Task: estimate the r2SCAN result for indium gallium aluminum oxide (In2GaAlO6) (P-6m2) (-2.25% isotropic strain within the (0001) plane) (remark: doubtful).
Answer: hole effective mass (harmonic mean over directions) 2.224 m_0

Measurements on unstrained GeS (orthorhombic) find a band gap of 1.6 eV (indirect).
Q: What does GW (G0W0 from PBE) give for GeS (R3m) (+0.75% isotropic strain within the (0001) plane) (remark: doubtful: the step to a band edge, which was taken from another method's bands, may not hold here)?
A: The calculated E_g is 0.22 eV.

Task: estimate the LDA result for HgCd7S6Se2 (Cm).
Answer: calculated E_g 0.48 eV

Task: estimate the PBEsol result for lanthanum cobalt copper antimonide (La2CoCuSb4) (P-4m2) (-0.75% isotropic strain within the (001) plane).
Answer: ε_⊥ (normal to the (001) plane) 0.847 %

Q: What does TPSS give for SrAg2ZrSn2 (R3m) (+1.6% biaxial strain in the (0001) plane)?
A: The density of states N(E) averaged over approximately E_F ± 0.2 eV is 0.212 states/eV per atom.

Q: What does r2SCAN give for TaWO4 (P-421m) (+1.5% uniaxial strain along [100])?
A: The lattice parameter c is 5.679 Å, the volumetric mass density is 10.26 g/cm^3, the ⟨d_NN⟩ is 1.999 Å, the minimum first-shell distance around O is 1.947 Å, the first-shell O bond distance (max.) is 2.106 Å and the average Poisson strain is -0.607 %.

Q: What does Stillinger-Weber (force field) give for Zn6S5Se (P-4m2) (uniaxially strained by +4.5% along [110])?
A: The cell volume per atom is 20.6 Å³/atom.

Task: estimate the rev-vdW-DF2 result for PbMgSe2 (P-6m2) (remark: doubtful).
Answer: density of states N(E) averaged over approximately E_F ± 0.2 eV 0.243 states/eV per atom

Task: estimate the MACE-MPA-0 (machine-learned potential) result for nickel silicide (NiSi2) (Fm-3m) (uniaxially strained by -1.2% along [001]).
Answer: E_strained − E_unstrained 0.707 meV/atom and axial stress under uniaxial loading (tensile positive) -1.391 GPa

Q: What does PBE give for ruthenium silicide (RuSi) (P2_13) (fixed NiSi cell)?
A: The ⟨d_NN⟩ is 2.329 Å and the mean distance d_avg of the 7 nearest atoms from the Ru site is 2.423 Å.

Task: estimate the MACE-MPA-0 (machine-learned potential) result for CaSnZnO3 (P4mm) (remark: doubtful: it includes the strain energy of another functional's geometry).
Answer: formation energy -1.77 eV/atom

Task: estimate the PBEsol result for ordered Si1.5Ge1.5N4 (Pm) (ε_biax = +2.25% in the (010) plane, all other strains zero) (remark: doubtful).
Answer: E_strained − E_unstrained 17.08 meV/atom